Simulation summary

1. CsSbI$_{6}$ (#166): PET-OMat-S (machine-learned potential) lowest optical phonon at the zone centre (negative if imaginary) 19.95 cm⁻¹
2. GaAl2As3 (I-4m2), +1.2% biaxial strain in the (110) plane: r2SCAN volume 23 Å³/atom